*SiHF3 → *SiF3 + *H over Rh(100) by harmonic transition-state theory on RPBE//rev-vdW-DF2 (remark: it probably has a faster way to split; no saddle was found on the path) → log10 of the site-normalized backward rate constant in s⁻¹ at unit coverages, 300 °C 3.9, log10 of the reaction probability per gas-surface collision at 300 °C -3.5
organosilicate glass (SiCOH) with one methyl group to three Si (modelled as Si30C10O55H30), reaction Si-O + CH3OH → Si-OCH3 + H-O of one molecule with one Si-O bond, at one 1.6 Å bond picked as typical, with the attacked Si bonded to 4 O, and the leaving O to 2 Si at an angle of 147° to the bond by r²SCAN on r²SCAN+rVV10 geometries (remark: the same calculation in r2SCAN+rVV10 missed its lab check on reaction energies; the glass is a bond-switching model) → reaction energy relative to the gas-phase molecule and the pristine glass (negative = exothermic) 0.52 eV
polar o-phase (Pca21) Hf0.5Zr0.5O2 (010) film with 4 layers of metal ions and vacuum on both sides, polar c axis, layer-by-layer Hf/Zr ordering, 2 adsorbed H2O per face per 27 Å² surface unit cell by LDA on r²SCAN+rVV10 geometries (remark: not checked against measurements) → relative energy (references: bulk monoclinic P21/c and free H2O, 0 K) -154.3 meV per cation
zircon (ZrSiO4), N_O-La_Zr, charge-state-specific ground-state geometry by HSE06 (remark: the pair may not be bound; not checked against measurements) → defect relaxation volume in charge state -2 at EF = E_VBM 21.7 Å^3, charge-state -2 relaxation volume, Fermi level pinned to the conduction band edge 12.9 Å^3, strain derivative of the defect formation energy, dE_f/dε, for biaxial tension in the (001) plane, q = -2, EF at the VBM -360 meV/%, rate of change of the formation energy with uniaxial-stress tensile strain along [100], q = -2, Fermi energy at the valence band edge, lowest value over orientations -175 meV/%, strain coefficient of the formation energy (tension positive) for uniaxial loading along [100] with free lateral relaxation, most positive over orientations, charge -2, Fermi level at EV -170 meV/%
CH3 on Ru(0001) with 5.9 preadsorbed Cl atoms per nm², in-plane cell area 1.02 nm² by r²SCAN+rVV10//rev-vdW-DF2 (remark: the same calculation in rev-vdW-DF2 missed its lab check on clean surfaces) → adsorption energy E_ads (negative = bound) -1.98 eV, change in E_ads with respect to the pristine surface (positive = less strongly bound) 0.49 eV
the reaction 5 MoH2Cp2(g) + 3/2 Si2Cl6(g) + 29/2 H2(g) → Mo5Si3(s) + 5 CpH(g) + 25/2 C2H4(g) + 9 HCl(g) by optB88-vdW//rev-vdW-DF2 (remark: this method missed its lab check, putting depositions too far uphill) → electronic reaction energy ΔEr 4.28 eV, reaction free energy ΔG(T = 200 °C, pi = 1 bar for each gas) -0.39 eV, reaction free energy ΔG(T = 300 °C, pi = 1 bar for each gas) -1.73 eV, reaction free energy ΔG(T = 400 °C, pi = 1 bar for each gas) -2.99 eV
bare β-Ga2O3(010), ordered monolayer of the thiol C12H26S (R-SH → RS* + H*, R = dodecyl, H* on a surface anion), 2.91 molecules per square nanometre, with 2 in the computational cell by rev-vdW-DF2 (remark: this kind of calculation missed its lab check; such changes were mostly too negative) → change in work function after coating, taken as the vacuum-level step with band bending neglected -1.26 eV
amorphous oxide with a metal composition of In:Ga:Zn = 4:1:1, Zn atom (neighbours O at 1.91, 2.02, 2.16 and 2.16 Å; H at 1.73 Å; nearest metal In at 2.98 Å; 1.73 Å from the defect) at an O vacancy with one H 3.6 Å away (charge -1; as H on metal; the missing O was bonded to 2 In, 1 Ga and 1 Zn; the metals nearest to the vacant site are Zn at 1.8 Å, In at 1.8 Å, Zn at 2.5 Å, In at 2.7 Å and In at 3.5 Å) by r2SCAN (remark: not checked against measurements; a learned potential made the glass; it may ionize in a larger cell; metals trap two of the electrons, and in HSE06 such forms are almost never as stable as charge +1; without the cell's charged background, about 0.2 eV higher per unit of positive charge; with the core hole its sign may differ) → initial-state contribution to the Zn 1s binding energy shift from the average over Zn atoms in the defect-free film 0.25 eV, initial-state Zn 1s core-level binding energy shift relative to the same atom in the defect-free structure 0.37 eV
otherwise clean (110)-oriented AlSb surface, reaction AsH3(g) + CH3* → AsH2* + CH4(g) (exchange with a surface group; the molecule's H atom bonds to the surface group's C atom, and the rest of the molecule stays on the surface) at a surface Al atom, neighbouring Sb site occupied by H, cell area 1.61 nm² by RPBE//r²SCAN+rVV10 (remark: not checked against measurements) → activation barrier relative to the adsorbed state 1.09 eV, TS energy vs. separated reactants 0.82 eV, barrier for the back reaction of the adsorbed products 1.41 eV
amorphous oxide with a metal composition of In:Ga:Zn = 1:1:4, In atom (bonded to 4 O; to 5 O without the defect; 2.54 Å from the defect) at an O vacancy holding one H (charge +1; as H on metal; the missing O was bonded to 1 In, 1 Ga and 2 Zn; nearest metals Ga at 1.8 Å, Zn at 2.0 Å, In at 2.5 Å, Zn at 2.6 Å and Ga at 3.2 Å) by r2SCAN (remark: not checked against measurements; a learned potential made the glass; without the cell's charged background, about 0.2 eV higher per unit of positive charge; with the core hole its sign may differ) → initial-state contribution to the In 1s binding energy shift from the average over In atoms in the defect-free film 0.77 eV, initial-state In 1s core-level binding energy shift relative to the same atom in the defect-free structure 0.48 eV
zinc blende indium(III) phosphide, Si_In-C_P, charge 0, C3v symmetry, atom: the defect's C, with 1 Si and 3 In as neighbours by r2SCAN (remark: further local modes may be missing) → largest principal self-force constant with all other atoms frozen 16.0 eV/Å², on-site IFC (intermediate axis, other atoms fixed) 9.25 eV/Å², on-site force constant along the softest direction (all other atoms fixed) 9.23 eV/Å²
restructured bare (001) surface of monoclinic ZrO2 following uptake of 11.2 HF per nm², surface area of 1.07 nm² per cell by rev-vdW-DF2//r²SCAN+rVV10 (remark: a rebuilt layer, which a real surface needn't reach) → modification-induced vacuum level shift, measured against the potential deep inside the slab -0.85 eV